Calculated properties

HfTaS2Se2 in P2/m, No. 10 / r2SCAN+D3(BJ) / a-axis length: 6.098 Å / lattice parameter b: 3.537 Å / unit-cell edge length c: 6.144 Å / crystal density: 7.289 g/cc / nearest-neighbor distance averaged over all atoms: 2.524 Å / conventional-cell β: 91.14 degrees
Ta3Nb4N7 in P3m1 / MACE-MPA-0 (machine-learned potential) / bulk modulus B_0: 404 GPa
SrPtH4 in Immm, neutral H vacancy, 36-atom cell / AM05 (remark: doubtful) / net spin magnetisation per cell: 1 Bohr magnetons
Ta2Ru5Al3 in P-1, No. 2, neutral Vac_{Ru} (site 2 of 3), supercell of 30 atoms / DFT-PBEsol / density of states within about 0.4 eV of the Fermi energy: 0.444 states/eV per atom
TaCu2 in P6/mmm, No. 191 / DFT-PBEsol / density of states within about 0.2 eV of the Fermi energy: 0.326 states/eV per atom / average Fermi velocity: 5.455 10⁵ m/s / G_H: 90.42 GPa / polycrystalline Young's modulus (Hill): 235.3 GPa / elastic stiffness c11: 352.6 GPa / elastic stiffness c12: 124.5 GPa
HNiOF in R3m, No. 160, Bi_{Ni}, 1/7 substitution / DSH / theoretical maximum gap around the Fermi energy: 5.268 eV / theoretical E_LUMO − E_HOMO: 1.413 eV / net spin magnetisation per cell: 11 Bohr magnetons / maximum local spin moment: 1.833 Bohr magnetons
Cd2Hg3ZnS6 in P3m1, No. 156 / DD-r2SCANH / theoretical maximum gap around the Fermi energy: 1.319 eV / theoretical E_LUMO − E_HOMO: 1.319 eV
BaAg2Bi2 in P-1, No. 2 / DFT-r2SCAN / a-axis length: 4.897 Å / lattice parameter b: 4.957 Å / unit-cell edge length c: 12.12 Å
HfZr3NbN5 in Cm, No. 8, O_{N} (site 5 of 5), 1/15 substitution / OFR2 (remark: doubtful: it includes the strain energy of another functional's geometry) / substitutional energy: -1.29 eV
LaRhAl5 in P4/mmm, No. 123, Hg_{Al} (3-fold site), 1/20 substitution / mBEEF / density of states within about 0.4 eV of the Fermi energy: 0.295 states/eV per atom
CaMnNiP2 in I-4m2, (100) surface, 5.7 Å film / DFT-PBEsol / electron work function: 4.00 eV
Hf3RhCo2Al3 in P-62m, No. 189 / DFT-r2SCAN / formation enthalpy: -0.63 eV per atom
CoNi2AuN in P4/mmm / DFT-r2SCAN / a-axis length: 3.852 Å / unit-cell edge length c: 3.752 Å
Nb4W3Mo4 in C2/m, No. 12 / DFT-PBEsol / Debye temperature Θ_D from the average sound velocity: 389.2 K
PtPd3Ag2 in P21/m, No. 11, (100) slab, t_film = 7.9 Å / DFT-r2SCAN / nearest-neighbor distance averaged over all atoms: 2.751 Å / height difference between the highest and lowest nuclei in the film: 6.205 Å / shortest interatomic distance: 2.742 Å
TaNi5 in C2/m, No. 12, (100) slab, t_film = 3.8 Å / optB88-vdW (remark: doubtful) / electron work function: 4.49 eV